Within r2SCAN meta-GGA, the point defect Ag<sub>Zr</sub> in baddeleyite (zirconium dioxide) (spin-polarized, total moment 1 μB at charge state +2 and 0 μB at charge state +1, not the lowest-energy structure but a metastable one at charge state +1) (remark: the same atoms are lower as another defect; one charge would lose its carrier to a band; from an extrapolated curve; such values missed their lab check) is found to have a relaxation energy (charge +2, from the geometry of charge +1) of 0.67 eV and a Huang Rhys factor (charge +2, from the geometry of charge +1) of 18.
The In<sub>Hf</sub>–F<sub>O</sub> complex in monoclinic hafnia (O site, CN = 3 (Hf), d<sub>avg</sub> = 2.08 Å, M = 1 μB (q = +1), 0 μB (q = 0)) was studied in HISS (remark: from an extrapolated curve; such values missed their lab check), where its relaxation energy (charge +1, from the geometry of charge 0) equals 1.35 eV and its Huang Rhys factor (charge +1, from the geometry of charge 0) equals 42.
The O<sub>i</sub>–Hf<sub>In</sub> complex in IGZO (#10) (cation-ordered structure, In site coordinated by 6 O, average distance 2.19 Å, total magnetic moment 1 μB for q = +2 and 0 μB for q = +1) was studied in HISS (remark: such values missed their lab check), where its relaxation energy (charge +2, from the geometry of charge +1) equals 1.48 eV, its Huang Rhys factor (charge +2, from the geometry of charge +1) equals 48, its effective phonon energy (charge +2, along the +2/+1 configuration coordinate) equals 28 meV, its relaxation energy (charge +1, from the geometry of charge +2) equals 1.69 eV, its Huang Rhys factor (charge +1, from the geometry of charge +2) equals 49 and its effective phonon energy (charge +1, along the +2/+1 configuration coordinate) equals 31 meV.
Within r2SCAN meta-GGA, the point defect Cl<sub>N</sub> in aluminum nitride (spin-polarized, total moment 1 μB at charge state +1 and 0 μB at charge state 0, not the lowest-energy structure but a metastable one at charge state 0) (remark: such values missed their lab check) is found to have a relaxation energy (charge +1, from the geometry of charge 0) of 1.11 eV, a Huang Rhys factor (charge +1, from the geometry of charge 0) of 18, an effective phonon energy (charge +1, along the +1/0 configuration coordinate) of 58 meV, a relaxation energy (charge 0, from the geometry of charge +1) of 0.78 eV, a Huang Rhys factor (charge 0, from the geometry of charge +1) of 12 and an effective phonon energy (charge 0, along the +1/0 configuration coordinate) of 58 meV.
An interstitial vanadium atom neighboring gold on a lattice site in silicon (net magnetization 1 μB (q = +1), 2 μB (q = 0)) was studied in HSE06 hybrid DFT (remark: may be a broken-symmetry spin state; such values missed their lab check), where its relaxation energy (charge +1, from the geometry of charge 0) equals 0.09 eV, its Huang Rhys factor (charge +1, from the geometry of charge 0) equals 5.0, its effective phonon energy (charge +1, along the +1/0 configuration coordinate) equals 18 meV, its relaxation energy (charge 0, from the geometry of charge +1) equals 0.06 eV, its Huang Rhys factor (charge 0, from the geometry of charge +1) equals 3.7 and its effective phonon energy (charge 0, along the +1/0 configuration coordinate) equals 18 meV.
Within HSE06 hybrid DFT, Se on O's site in beta-Ga2O3 (C2/m) (on the O site with 4 Ga neighbours at a mean 2.01 Å, net spin 0 μB at charge +4 and 1 μB at charge +3, in a metastable form at charge +3) (remark: it has rearranged away from the named sites; one charge is never the lowest (negative U); an unsure charge correction; from an extrapolated curve; such values missed their lab check) is found to have a relaxation energy (charge +3, from the geometry of charge +4) of 2.10 eV and a Huang Rhys factor (charge +3, from the geometry of charge +4) of 52.
The point defect Sn<sub>P</sub> in c-boron phosphide was studied in r2SCAN with HSE06 band edges (remark: unreliable, as a larger cell changes the relaxation energy greatly; this method missed its lab check on levels), where its relaxation energy (electron capture at charge 0) equals 0.14 eV.
Within DD-r2SCAN, As on O's site in wurtzite ZnO (P63mc) (net spin 2 μB at charge +1 and 1 μB at charge 0) (remark: such values missed their lab check) is found to have a relaxation energy (charge +1, from the geometry of charge 0) of 0.68 eV, a Huang Rhys factor (charge +1, from the geometry of charge 0) of 25, an effective phonon energy (charge +1, along the +1/0 configuration coordinate) of 22 meV, a relaxation energy (charge 0, from the geometry of charge +1) of 0.72 eV, a Huang Rhys factor (charge 0, from the geometry of charge +1) of 23 and an effective phonon energy (charge 0, along the +1/0 configuration coordinate) of 26 meV.